Calculated properties

inverse spinel Al2NiO4(001) surface [P4122, no. 91], top layer a half-occupied layer of Al, then NiAlO4 by r2SCAN+U -> Δz of surface Al (positive away from the slab center) -0.94 Å
MgTiN2 (magnesium titanium nitride) [I41/amd, no. 141], (101) facet, top layer MgN, then TiN by r2SCAN meta-GGA -> Δz of surface N (positive away from the slab center) -0.04 Å, Δz of surface Mg (positive away from the slab center) -0.03 Å
Cu-Sn compound Cu3Sn [Pm-3m, no. 221], (110) facet, top layer a half-occupied layer of Cu, then CuSn by r2SCAN meta-GGA -> Δz of surface Cu (positive away from the slab center) -0.51 Å
NiInGaF6 (nickel indium gallium fluoride) [P312, no. 149], (11-20) facet, top layer F, then F and F by r2SCAN+U -> Δz of surface F (positive away from the slab center) -0.10 Å
Ba-Pd-Bi compound BaPd2Bi2 [P21/m, no. 11], (010) facet, top layer BaPd2Bi2, then BaPd2Bi2 by r2SCAN+rVV10 -> Δz of surface Ba (positive away from the slab center) -0.04 Å, Δz of surface Bi (positive away from the slab center) 0.20 Å
Sr-Zn-In compound Sr3Zn3In [Cmcm, no. 63], (010) facet, top layer 2 Sr, then Zn by r2SCAN meta-GGA -> Δz of surface Sr (positive away from the slab center) -0.25 Å
CoCu2Sr2O2Se2(001) surface [I4/mmm, no. 139], top layer a half-occupied layer of Cu, then Se by r2SCAN meta-GGA -> Δz of surface Cu (positive away from the slab center) -0.57 Å
KSmF4 (potassium samarium fluoride) [Pnma, no. 62], (102) facet, top layer F, then KF by r2SCAN meta-GGA -> Δz of surface F (positive away from the slab center) -0.18 Å
shandite-type Sn2Rh3S2(0001) surface, top layer a half-occupied layer of Sn, then S by r2SCAN meta-GGA -> Δz of surface Sn (positive away from the slab center) -0.02 Å
CuP10 (copper phosphide) [P-1, no. 2], (100) facet, top layer 4 P, then 3 P by r2SCAN+rVV10 -> Δz of surface P (positive away from the slab center) 0.04 Å
InGa3Sb4 [P-43m], (100) surface, ending in half a plane of Ga over 2 Sb by r2SCAN+rVV10 -> Δz of surface Ga (positive away from the slab center) -1.36 Å
Re3S4Br(001) surface [P21/c, no. 14], top layer Br, then S, ReS2 and 2 Re by r2SCAN meta-GGA -> Δz of surface Br (positive away from the slab center) -0.20 Å